Computed values

compound	space group	system	method	remark	result
chalcopyrite copper gallium ditelluride(1 1 0) surface	I-42d	8.5 Å film	GGA-PBEsol	-	surface energy 0.40 J/m2
KMnP(1 0 0) surface	P4/nmm	5.7 Å film	GGA-PBE	not the ground state	mean distance to the nearest neighbour 2.586 Å; distance between the film's outermost nuclei 4.439 Å; shortest distance between two atoms 2.217 Å
TiMoS2Te2	P3m1	Sb substituting for S (next to 3 Mo), 1 in 8	LDA	-	density of states within about 0.4 eV of the Fermi level 0.545 states/eV per atom
In5As2Sb3(1 0 0) surface	I-4m2	6.9 Å film	GGA-PBE	-	surface energy 0.40 J/m2
InGaSe2	R3m	-	PBEsol+D3(BJ)	-	calculated widest gap near the Fermi level 0.226 eV; calculated gap between filled and empty levels 0.226 eV
WCu	Cmme	-	GGA-PBE	-	density of states at the Fermi level 0.515 states/eV per atom
CuAl(11-20) surface	R-3m	4.1 Å film	r²SCAN	-	density of states within about 0.2 eV of the Fermi level 0.592 states/eV per atom
PbSi5Ge3C3	Cm	-	rSCAN	-	density of states within about 0.4 eV of the Fermi level 0.141 states/eV per atom